DFT (r2SCAN) predicts that a Zn atom (bonded to 4 O at 1.92 to 2.21 Å) in a-GaZnO (Ga:Zn = 1:2) (quenched structure 3, no defects) (remark: such values missed their lab check; a learned potential made the glass) has a quadrupole coupling C_Q of ⁶⁷Zn of 27.8 MHz and a field-gradient asymmetry η of 0.13.
DFT (r2SCAN) gives a Zn atom (bonded to 4 O at 1.90 to 1.98 Å) in a-GaZnO (Ga:Zn = 1:5) (quenched structure 6, no defects) (remark: such values missed their lab check; a learned potential made the glass) a quadrupole coupling C_Q of ⁶⁷Zn of -17.4 MHz and a field-gradient asymmetry η of 0.71.
DFT (r2SCAN) predicts that a Zn atom (bonded to 4 O; 3.65 Å from the defect) at an O vacancy holding one H (charge +1; as H on metal; the missing O was bonded to 1 In and 2 Zn; nearest metals Zn at 1.8 Å, In at 2.0 Å, Zn at 2.6 Å, Zn at 3.4 Å and Zn at 3.4 Å) in amorphous InGaZnO_x (In/Ga/Zn molar ratio 2/1/3) (remark: such values missed their lab check; a learned potential made the glass) has a quadrupole coupling C_Q of ⁶⁷Zn of -23.1 MHz and a field-gradient asymmetry η of 0.67.
LAK on r2SCAN geometries predicts that a Zn atom (bonded to 4 O; 3.52 Å from the defect) at an O vacancy holding one H (charge -1; as H on metal; the missing O was bonded to 2 In and 2 Zn; nearest metals In at 2.0 Å, Zn at 2.0 Å, In at 2.1 Å, Zn at 2.3 Å and Ga at 3.4 Å) in amorphous InGaZnO_x (In/Ga/Zn molar ratio 2/1/2) (remark: such values missed their lab check; a learned potential made the glass; it may ionize in a larger cell; metals trap two of the electrons, and in HSE06 such forms are almost never as stable as charge +1) has a quadrupole coupling C_Q of ⁶⁷Zn of 23.0 MHz.
LAK on r2SCAN geometries predicts that a Zn atom (bonded to 4 O; 2.44 Å from the defect) (the higher in coupling of 2 such) at an O vacancy holding two H (charge +2; as one H on metal and a hydroxyl; the missing O was bonded to 3 In and 1 Zn; nearest metals Zn at 1.7 Å, In at 2.0 Å, In at 2.6 Å, In at 3.0 Å and In at 3.6 Å) in a-InZnO (In:Zn = 1:3) (remark: such values missed their lab check; a learned potential made the glass) has a quadrupole coupling C_Q of ⁶⁷Zn of 25.5 MHz.
DFT (r2SCAN) gives a Zn atom (bonded to 4 O; 3.95 Å from the defect) at an O vacancy with one H 3.7 Å away (charge -1; as H on metal; the missing O was bonded to 1 In, 1 Ga and 1 Zn; the metals nearest to the vacant site are In at 2.2 Å, In at 2.6 Å, Ga at 3.3 Å, Zn at 3.6 Å and Ga at 3.8 Å) in amorphous In-Ga-Zn oxide (In:Ga:Zn = 2:1:1) (remark: such values missed their lab check; a learned potential made the glass; it may ionize in a larger cell; metals trap two of the electrons, and in HSE06 such forms are almost never as stable as charge +1; includes a lasting rearrangement of the glass) a quadrupole coupling C_Q of ⁶⁷Zn of 28.5 MHz and a field-gradient asymmetry η of 0.23.
HSE06 on r2SCAN geometries predicts that a Zn atom (bonded to 4 O; 3.82 Å from the defect) at an O vacancy (charge 0; the missing O was bonded to 4 Zn; nearest metals Zn at 1.6 Å, Zn at 1.8 Å, Zn at 1.8 Å, Zn at 2.2 Å and Zn at 2.7 Å) in a-InZnO (In:Zn = 1:5) (remark: such values missed their lab check; a learned potential made the glass; it may ionize in a larger cell; the sign means little, as η is near 1) has a quadrupole coupling C_Q of ⁶⁷Zn of -23.7 MHz.
HSE06 on r2SCAN geometries predicts that a Zn atom (bonded to 4 O; 3.78 Å from the defect) at an O vacancy holding one H (charge +1; as H on metal; the missing O was bonded to 2 Ga and 1 Zn; nearest metals Ga at 1.8 Å, Zn at 2.0 Å, Ga at 3.1 Å, Ga at 3.5 Å and Zn at 3.6 Å) in amorphous Ga-Zn oxide (Ga:Zn = 1:1) (remark: such values missed their lab check; a learned potential made the glass) has a quadrupole coupling C_Q of ⁶⁷Zn of 17.9 MHz.
LAK on r2SCAN geometries predicts that a Zn atom (bonded to 4 O; 2.71 Å from the defect) at an O vacancy holding one H (charge +1; as H on metal; the missing O was bonded to 1 Ga and 3 Zn; nearest metals Zn at 1.7 Å, Zn at 2.1 Å, Ga at 2.7 Å, Zn at 2.7 Å and Ga at 3.5 Å) in amorphous In-Ga-Zn oxide (In:Ga:Zn = 1:3:6) (remark: such values missed their lab check; a learned potential made the glass; the sign means little, as η is near 1) has a quadrupole coupling C_Q of ⁶⁷Zn of -30.8 MHz.
LAK on r2SCAN geometries gives a Zn atom (bonded to 4 O; 3.34 Å from the defect) at an O vacancy (charge +2; the missing O was bonded to 1 In, 1 Ga and 1 Zn; nearest metals Ga at 2.4 Å, In at 2.5 Å, Zn at 2.6 Å, Ga at 2.8 Å and Zn at 3.3 Å) in InGaZnO4 (amorphous, low density, 5.24 g/cm³) (remark: such values missed their lab check; a learned potential made the glass) a quadrupole coupling C_Q of ⁶⁷Zn of -7.4 MHz.
HSE06 on r2SCAN geometries gives a Zn atom (neighbours O at 1.92, 1.98 and 2.00 Å; H at 1.60 Å; nearest metal Zn at 2.69 Å; 1.6 Å from the defect) at an O vacancy holding one H (charge -1; as H on metal; the missing O was bonded to 1 In and 3 Zn; nearest metals Zn at 1.9 Å, Zn at 2.1 Å, In at 2.3 Å, Zn at 2.4 Å and Zn at 2.8 Å) in amorphous In-Zn oxide (In:Zn = 1:2) (remark: such values missed their lab check; a learned potential made the glass; it may ionize in a larger cell; metals trap two of the electrons, and in HSE06 such forms are almost never as stable as charge +1) a quadrupole coupling C_Q of ⁶⁷Zn of 18.0 MHz and a field-gradient asymmetry η of 0.66.
LAK on r2SCAN geometries predicts that a Zn atom (bonded to 4 O; 3.05 Å from the defect) at an O vacancy (charge +2; the missing O was bonded to 1 Ga and 2 Zn; nearest metals Zn at 2.1 Å, Zn at 2.3 Å, Ga at 2.9 Å, Zn at 3.1 Å and Zn at 3.2 Å) in amorphous InGaZnO_x (In/Ga/Zn molar ratio 1/1/4) (remark: such values missed their lab check; a learned potential made the glass) has a quadrupole coupling C_Q of ⁶⁷Zn of 32.9 MHz.
DFT (r2SCAN) gives a Zn atom (bonded to 4 O; 3.62 Å from the defect) at an O vacancy (charge 0; the missing O was bonded to 1 In and 2 Zn; nearest metals Zn at 1.7 Å, In at 1.8 Å, Zn at 2.3 Å, Zn at 3.4 Å and Zn at 3.5 Å) in a-InZnO (In:Zn = 1:1) (remark: such values missed their lab check; a learned potential made the glass; the structure isn't a minimum in HSE06) a quadrupole coupling C_Q of ⁶⁷Zn of -26.7 MHz and a field-gradient asymmetry η of 0.48.
LAK on r2SCAN geometries gives a Zn atom (bonded to 4 O; 3.10 Å from the defect) at an O vacancy holding one H (charge +1; as H on metal; the missing O was bonded to 3 In; nearest metals In at 2.1 Å, In at 2.2 Å, In at 2.5 Å, Zn at 3.1 Å and Zn at 3.1 Å) in amorphous In-Zn oxide (In:Zn = 2:1) (remark: such values missed their lab check; a learned potential made the glass; the sign means little, as η is near 1) a quadrupole coupling C_Q of ⁶⁷Zn of -19.1 MHz.
DFT (r2SCAN) predicts that a Zn atom (bonded to 4 O; 2.52 Å from the defect) at interstitial H (charge +1; as a hydroxyl; nearest metals Zn at 2.4 Å, Ga at 2.5 Å, Zn at 2.5 Å, In at 2.9 Å and In at 3.1 Å) in amorphous InGaZnO_x (In/Ga/Zn molar ratio 3/2/1) (remark: such values missed their lab check; a learned potential made the glass) has a quadrupole coupling C_Q of ⁶⁷Zn of 14.1 MHz and a field-gradient asymmetry η of 0.85.
HSE06 on r2SCAN geometries gives a Zn atom (bonded to 4 O; 3.79 Å from the defect) at an O vacancy with one H 2.8 Å away (charge -1; as H on metal; the missing O was bonded to 3 Ga; the metals nearest to the vacant site are Ga at 1.5 Å, Ga at 1.6 Å, Ga at 2.3 Å, Ga at 2.9 Å and Ga at 3.1 Å) in a-GaZnO (Ga:Zn = 5:1) (remark: such values missed their lab check; a learned potential made the glass; metals trap two of the electrons) a quadrupole coupling C_Q of ⁶⁷Zn of 13.5 MHz.
DFT (r2SCAN) predicts that a Zn atom (bonded to 4 O; 3.86 Å from the defect) at an O vacancy holding one H (charge -1; as H on metal; the missing O was bonded to 2 In and 2 Zn; nearest metals Zn at 1.9 Å, In at 2.1 Å, Zn at 2.7 Å, In at 3.0 Å and Ga at 3.2 Å) in amorphous InGaZnO_x (In/Ga/Zn molar ratio 1/1/2) (remark: such values missed their lab check; a learned potential made the glass; metals trap two of the electrons, and in HSE06 such forms are almost never as stable as charge +1) has a quadrupole coupling C_Q of ⁶⁷Zn of 43.1 MHz and a field-gradient asymmetry η of 0.11.
DFT (r2SCAN) predicts that a Zn atom (bonded to 4 O at 1.89 to 2.07 Å) in amorphous In-Zn oxide (In:Zn = 5:1) (defect-free, quenched sample 4) (remark: such values missed their lab check; a learned potential made the glass) has a quadrupole coupling C_Q of ⁶⁷Zn of -23.5 MHz and a field-gradient asymmetry η of 0.59.
HSE06 on r2SCAN geometries predicts that a Zn atom (bonded to 4 O; 2.35 Å from the defect) at interstitial H (charge +1; as a hydroxyl; nearest metals Zn at 2.3 Å, Ga at 2.6 Å, In at 2.6 Å, In at 2.7 Å and Ga at 2.9 Å) in amorphous InGaZnO_x (In/Ga/Zn molar ratio 2/3/1) (remark: such values missed their lab check; a learned potential made the glass) has a quadrupole coupling C_Q of ⁶⁷Zn of 21.7 MHz.
DFT (r2SCAN) gives a Zn atom (bonded to 4 O at 1.93 to 2.11 Å) in a-GaZnO (Ga:Zn = 2:1) (quenched structure 3, no defects) (remark: such values missed their lab check; a learned potential made the glass) a quadrupole coupling C_Q of ⁶⁷Zn of 49.4 MHz and a field-gradient asymmetry η of 0.33.